crystal  space group  case  method  remark  result
amorphous indium-gallium oxide (1:1 In:Ga)  -  O atom (bonded to 1 In and 2 Ga at 1.82 to 2.27 Å), undefected host, quenched structure no. 6  r2SCAN with semicore states  such values missed their lab check; a learned potential made the glass  ¹⁷O C_Q -3.97 MHz
adsorption of HBr on InP(100)-(2×2) with P–P dimers, each bonded to one H  -  adsorbed without dissociation, 0.72/nm²  rev-vdW-DF2//r2SCAN+rVV10  not checked against measurements; at best metastable, as a reacted form is lower in r2SCAN+rVV10  adsorption energy, defined as E(adsorbate/surface) − E(surface) − E(free adsorbate) -0.42 eV
pristine iridium (111) substrate  -  C atom (in C11H10Co2O5; bonded to O and Co; one of 3 alike) of the adsorbed product of the step CCTBA → CO* + C11H10Co2O5* (CCTBA dissociates at its Co-C bond), at a coverage of 0.98/nm²  r2SCAN on r2SCAN+rVV10 geometries  the product may have lower forms; a charge-transfer final state, so the main line may lie higher  net Bader charge of the core-ionized carbon atom, core-hole charge included 0.40 e; number of electrons gained by the adsorbate on core-hole formation from Bader analysis, which overestimates the charge transfer 0.89
amorphous multicomponent oxide with In, Ga and Zn cations in a mole ratio of 10:1:1  -  O atom (neighbours Ga at 1.85 Å (which has 5 O), In at 2.08 Å (5 O), In at 2.11 Å (5 O)), pristine, quenched model 7, 1 eV broadening, energies calibrated against the measured ZnO peak  r2SCAN with half a core hole  such values missed their lab check; a learned potential made the glass  O K-edge absorption onset at a cross section of 0.25 Mb 531.85 eV; E_centroid (O K-edge XAS, 528–548 eV) 538.82 eV; O K-edge XAS peak position (1st of 2 peaks) 534.6 eV; O K-edge absorption peak energy (2nd of 2 peaks) 537.3 eV
an extra Ta atom in hydrogenated amorphous silicon nitride (SiN:H) with 20% H  -  charge +1, mean over cells' lowest sites  DFT (r2SCAN)  this method missed its lab check; the glass is a bond-switching model  nearest-neighbour distance from Ta 1.74 Å
hexagonal Pd2Si  P-62m  vacancy-assisted osmium migration, substitutional on the Pd site, paired with V_Pd  optB86b-vdW on r2SCAN geometries  the same calculation in r2SCAN missed its lab check  extrinsic diffusion activation energy (fixed vacancy concentration) 1.31 eV
Pt_i in amorphous W36Si14N50  -  largest interstitial voids as initial sites, relaxed, arithmetic mean over sites  DFT (r2SCAN)  a learned potential made the glass  Bader partial charge of platinum at rest, not at the saddle point -0.51 e; Bader atomic volume of Pt in the relaxed resting position 20.3 Å^3; magnetic moment of Pt at rest 0 Bohr magnetons; nearest-neighbour distance from Pt at its equilibrium position 2.14 Å
B substituting for Si at the coincidence interface of tetragonal MoSi2(110) with N-terminated TiN(111)  -  one solute per 0.71 nm² of interface, lattice-matched at 4:9 surface cells with a 0.1° twist, mismatch strain of 0.9% and 0.6% taken up by TiN  DFT-PBEsol  the same calculation in r2SCAN missed its lab check; an idealized interface, with no sites tried inside the TiN; the fracture surfaces are metastable  Rice-Wang strengthening energy per solute atom (positive = strengthening, negative = embrittling), solute remaining on the MoSi2 surface -0.19 eV